rutile stannic oxide, defect pair of an In-on-Sn substitution and a N-on-O substitution, charge +3, spin 1/2, about C1 symmetry, nucleus: Sn with 6 O at 2.02 to 2.24 Å, 3.1 Å from the atom with the most spin
functional: r2SCAN on HSE06 geometries
remark: the isotropic part lacks core polarization
isotropic ¹¹⁹Sn hyperfine coupling constant A_iso: -253 MHz
anisotropic ¹¹⁹Sn hyperfine coupling constant b (A∥ = a + 2b): -12.5 MHz

low quartz (silicon dioxide), defect pair of a Sn-on-Si substitution and a Sn-on-Si substitution, charge -1, spin 1/2, about C1 symmetry, nucleus: Sn with 4 O at 1.93 to 1.97 Å, part of the defect, 1.97 Å from the atom with the most spin
functional: r2SCAN on HSE06 geometries
remark: a lower, rearranged state exists; the isotropic part lacks core polarization
isotropic ¹¹⁹Sn hyperfine coupling constant A_iso: -2401 MHz
anisotropic ¹¹⁹Sn hyperfine coupling constant b (A∥ = a + 2b): -61.3 MHz

monoclinic HfO2 (P21/c), S on O's site next to Sn on Hf's site, charge +1, spin 1/2, on the O site with 3 Hf at a mean 2.08 Å, about C1 symmetry, nucleus: Sn with 5 O at 2.01 to 2.22 Å and 1 S at 2.33 Å, part of the defect, 2.33 Å from the atom with the most spin
functional: DFT-HSE06
remark: this charge is never the stable one; the isotropic part lacks core polarization
isotropic ¹¹⁹Sn hyperfine coupling constant A_iso: 21.0 MHz
anisotropic ¹¹⁹Sn hyperfine coupling constant b (A∥ = a + 2b): -11.2 MHz

zinc blende gallium(III) arsenide, defect pair of a Sn-on-Ga substitution and the As vacancy, charge +1, spin 1/2, about Cs symmetry, nucleus: Sn with 3 As at 2.71 to 2.73 Å, part of the defect, 3.32 Å from the atom with the most spin
functional: DD-PBE0 on HSE06 geometries
remark: this charge is never the stable one; the isotropic part lacks core polarization
isotropic ¹¹⁹Sn hyperfine coupling constant A_iso: -2369 MHz
anisotropic ¹¹⁹Sn hyperfine coupling constant b (A∥ = a + 2b): -39.3 MHz